With transition-state theory on r²SCAN+rVV10, we obtain for the reaction [C5H4N]* + Hf(MeCp)2Me(OMe) → Me* + [C5H4N]Hf(MeCp)2(OMe)* (Hf(MeCp)2Me(OMe) = methoxo(methyl)bis(methylcyclopentadienyl)hafnium) at a full inhibitor layer of pyridine (bound by pyridine → C5H4N* + ½ H2; 4.7 per nm²) on bare (111) face of copper (in-plane cell area 1.48 nm², pressure of the gas 10 Pa) (remark: not checked against measurements; from a constrained structure, not a true saddle; the final products' energy is unknown; with estimated vibrations) a log10(net TOF / s⁻¹) at 150 °C, without competing reactions of -65.1, a log10(net TOF / s⁻¹) at 250 °C, without competing reactions of -53.3 and a log10(net TOF / s⁻¹) at 350 °C, without competing reactions of -45.3.
Calculations on Pt on Si's site at the Lomer edge dislocation in Si (Fd-3m) (Burgers vector 1/2⟨110⟩, line along ⟨110⟩, glide plane (001), core structure: 5/7 ring, one defect per 15.4 Å of line) with DFT (r2SCAN) (remark: this method missed its lab check; the crystal between the cell's cores is strongly sheared) yield an E_b to the dislocation (E_b > 0 attractive), E_F − E_VBM = 0.21 eV of 1.12 eV and an E_b to the dislocation (E_b > 0 attractive), E_F − E_VBM = 0.54 eV of 1.16 eV.
With DFT (r2SCAN), we obtain for Ti substitution for Ni at the (101) TB in MnP-type NiSi (solute at its minimum-energy site, area per solute 1.01 nm²) a minimum Ti-Ni distance from the solute of 2.49 Å, a minimum Ti-Si distance from the solute of 2.56 Å, a Ti solute charge from Bader analysis of 1.46 e and a volume of the Voronoi polyhedron around the Ti solute of 15.5 Å³.
Calculations on the reaction [Ta(C6H6O7)(OH)3(H2O)](aq) ⇌ [Ta(C6H5O7)(OH)3]⁻(aq) + H2O + H⁺(aq) (ligand, in any protonation state: citrate) with ωB97M-V/SMD//B3LYP-D4 with no outer waters and a literature proton hydration energy (remark: this method missed its lab check; the method's mean absolute error on like measurements is 4.1 log units) yield an acidity constant pK_a at 25 °C of -3.3 and a standard Gibbs free energy of reaction at 25 °C of -19.0 kJ/mol.
Calculations on solid Ga(dmap)2Cl (molecular crystal in the P-1 structure, primitive cell of 2 formula units) with PBE0-D4//rev-vdW-DF2 (remark: the same calculation in rev-vdW-DF2 missed its lab check on differences between like compounds; melting and decomposition are ignored; this method overstates metal-organics' vapor pressures, on average over tenfold) yield a log10 vapour pressure (Pa) at 25 °C of -0.6, a log10 vapour pressure (Pa) at 75 °C of 1.9, a log10 vapour pressure (Pa) at 125 °C of 3.7, a log10 vapour pressure (Pa) at 175 °C of 5.1 and a sublimation temperature T_sub at a vapour pressure of 1 mmHg of 355 K.
With ωB97M-V//ωB97X-D3(BJ), we obtain for the gas-phase dissociative ionization e⁻ + ZrHF3 → ZrF3⁺ + H + 2 e⁻ (remark: not checked against measurements) a 0 K thermochemical threshold energy of 11.04 eV.
Calculations on the Mo/o-ZrO2/Mo stack in short circuit ((001)-oriented Pca2_1 film, (110)-oriented metal) (6 cation planes thick, bcc Mo strained to fit the film, abrupt single-domain model, polarization counted from cubic fluorite, at the interface that the polarization points away from) with r²SCAN+rVV10 (remark: not checked against measurements) yield an O(film)–Mo(electrode) contacts per unit interface area of 18.8 per nm², a length of the shortest contact between oxygen in the film and molybdenum in the electrode of 2.06 Å, an interatomic distance averaged over O(film)···Mo(electrode) contacts of 2.18 Å, a Zr(film)–Mo(electrode) contacts per unit interface area of 26.3 per nm², a length of the shortest contact between zirconium in the film and molybdenum in the electrode of 2.94 Å and an interatomic distance averaged over Zr(film)···Mo(electrode) contacts of 3.42 Å.
With transition-state theory with Eckart tunneling on ωB97M-V//ωB97X-D3(BJ), we obtain for the gas-phase reaction HfCp2Cl2 + Si(NH2)3 → HfCp2Cl + SiCl(NH2)3 (second reactant: a molecular model of a K centre, which is a threefold Si with an unpaired electron; surface modeled: silicon nitride) (remark: not checked against measurements; a far lower saddle may exist; another path may be far faster; strong spin-orbit coupling is left out) a log10 of the high-pressure-limit rate constant (cm³ molecule⁻¹ s⁻¹) at 100 °C of -18.2, a log10 of the high-pressure-limit rate constant (cm³ molecule⁻¹ s⁻¹) at 200 °C of -17.7, a log10 of the high-pressure-limit rate constant (cm³ molecule⁻¹ s⁻¹) at 300 °C of -17.4 and a log10 of the high-pressure-limit rate constant (cm³ molecule⁻¹ s⁻¹) at 400 °C of -17.1.
With DFT (LDA), we obtain for charge-compensated La/Ga co-doped polar orthorhombic Hf0.5Zr0.5O2 (Pca2_1) with La on 3.12% and Ga on 3.12% of cation sites and vacancies on 1.56% of O sites (σ = 0, single SQS configuration, Hf15Zr15LaGaO63) (remark: not checked against measurements) a calculated band gap E_g (counting any defect levels) of 3.52 eV.
Calculations on the binding of C4H5NO4²⁻ to [Cu(H2O)4]⁺ in water to give [Cu(C4H5NO4)(H2O)]⁻ and 3 H2O (ligand, in any protonation state: iminodiacetate) with DLPNO-CCSD(T)/CBS//B3LYP-D4 plus ωB97M-V/SMD solvation with no outer waters (remark: the same calculation in ωB97M-V/SMD missed its lab check; the method's mean absolute error on like measurements is 9.5 log units) yield a log10 of the association constant at 25 °C of 13.9.
Calculations on gaseous HfMe⁺ (singlet, cation of: methylhafnium) with B2GP-PLYP-D3(BJ)//ωB97X-D3(BJ) yield a ΔE(singlet → triplet) excluding zero-point energy of 0.26 eV.
Calculations on the reaction O-H* + HfCl4 → O-HfCl3* + HCl (first ligand exchange) on bixbyite Y2O3(111) with a bridging hydroxyl coverage of 3.1 OH/nm² (in-plane supercell area 1.94 nm²) with rev-vdW-DF2//r²SCAN+rVV10 (remark: not checked against measurements; other bonds change too) yield an overall reaction energy, from separated reactants to separated products of -1.38 eV, an energy of the adsorbed products relative to the separated reactants, before desorption of -1.78 eV and a ΔE_des of the gaseous product of 0.40 eV.
Calculations on V_O near the a-Al2O3/bixbyite-In2O3(001) interface (1.2 Å into the amorphous Al2O3 from interface 1, total charge +1, reaction: H in the O vacancy → the vacancy + H on a nearby anion) with r²SCAN + harmonic transition-state theory (remark: one path at one site in one model; may include a change elsewhere in the stack; only H's modes are counted; no tunnelling; not checked against measurements) yield a H/D KIE for the forward step at 125 °C of 2.0, a H/D KIE for the forward step at 400 °C of 1.6, a KIE (k_H/k_D) of the reverse reaction at 125 °C of 4.5 and a KIE (k_H/k_D) of the reverse reaction at 400 °C of 2.5.
Calculations on an O atom (bonded to 3 In; 3.46 Å from the defect) at an O vacancy (charge 0; the missing O was bonded to 4 In; nearest metals In at 1.9 Å, In at 2.1 Å, In at 2.3 Å, In at 2.3 Å and In at 3.4 Å) in a-In–Ga–Zn–O with cation ratio In:Ga:Zn = 10:1:1 with DFT (r2SCAN) (remark: not checked against measurements; a learned potential made the glass; with the core hole its sign may differ) yield an initial-state ΔBE(O 1s) vs. the O mean in the defect-free film of -0.28 eV and an initial-state oxygen 1s core-electron binding energy minus that of the same atom without the defect of -0.14 eV.
Calculations on the ligand-exchange equilibrium [TaO(OH)3(H2O)2] + HF ⇌ [TaF(OH)4(H2O)] + H2O in water with ωB97M-V/SMD//B3LYP-D4 with no outer waters (remark: not checked against measurements, and ωB97M-V/SMD's mean absolute error on binding constants is 8.1 log units) yield a log K value for the reaction at 25 °C of 11.1 and a standard Gibbs free energy of reaction at 25 °C of -63.2 kJ/mol.
With ωB97M-V//ωB97X-D3(BJ), we obtain for the unimolecular decomposition of isolated Ni(NH3)⁺ to NH3 and Ni⁺ (remark: not checked against measurements) a D(0 K) of 2.57 eV.